First-principles data

amorphous InGaZnO_x (In/Ga/Zn molar ratio 1/3/2), O atom (neighbours Ga at 1.89 Å (which has 4 O), Zn at 1.93 Å (3 O), Ga at 1.96 Å (5 O); 2.99 Å from the defect) at an O vacancy (charge 0; the missing O was bonded to 2 Ga and 1 Zn; nearest metals Ga at 1.5 Å, Ga at 1.6 Å, Zn at 1.9 Å, Ga at 3.5 Å and Zn at 3.5 Å) by LAK with a full core hole on r²SCAN geometries (remark: such values missed their lab check; a learned potential made the glass) -> E_onset(with defect) − E_onset(without defect) for the same atom's O K-edge absorption -0.68 eV, O K-edge absorption centroid shift relative to the same atom without the defect 0.11 eV
amorphous Ga-Zn-O with Ga:Zn = 1:1, O atom (bonded to 1 Ga and 2 Zn; to 1 Ga and 3 Zn without the defect; 3.28 Å from the defect) at an O vacancy (charge +2; the missing O was bonded to 2 Ga and 2 Zn; nearest metals Ga at 1.9 Å, Zn at 2.2 Å, Zn at 2.3 Å, Ga at 3.3 Å and Zn at 3.6 Å) by DFT-r2SCAN (remark: not checked against measurements; a learned potential made the glass; includes a lasting rearrangement of the glass; without the cell's charged background, about 0.2 eV higher per unit of positive charge; with the core hole its sign may differ) -> O 1s binding energy shift in the initial-state approximation, relative to the O mean in the pristine film -0.45 eV, change in the atom's initial-state O 1s binding energy on introducing the defect -0.83 eV
diamond-cubic Ge in Fd-3m, C on Ge's site next to a vacancy of Ge, at the measured lattice, charge -2, spin 1, about Cs symmetry, nucleus: Ge with 1 C at 1.99 Å and 3 Ge at 2.48 to 2.51 Å, 1.99 Å from the atom with the most spin, mean of 3 alike by DFT-HSE06 (remark: the isotropic part lacks core polarization) -> isotropic hyperfine coupling A_iso of the ⁷³Ge nucleus 6.37 MHz, ⁷³Ge dipolar hyperfine constant T (A∥ = a_iso + 2T) -0.25 MHz
amorphous InGaZnO_x (In/Ga/Zn molar ratio 1/1/2), H atom (of a hydroxyl; nearest O at 0.987 and 1.99 Å; its O has Zn at 2.01 Å (which has 4 O), Zn at 2.02 Å (4 O), Zn at 2.03 Å (3 O)) at interstitial H (charge -1; as a hydroxyl; nearest metals Zn at 2.4 Å, Zn at 2.4 Å, Zn at 2.5 Å, Zn at 2.8 Å and In at 2.9 Å) by HSE06 on r²SCAN geometries (remark: such values missed their lab check, which had only other elements; a learned potential made the glass; it may ionize in a larger cell; metals trap two of the electrons, and in HSE06 such forms are almost never as stable as charge +1; includes a lasting rearrangement of the glass) -> C_Q(²H) 0.234 MHz, asymmetry ηQ of the quadrupole coupling tensor 0.03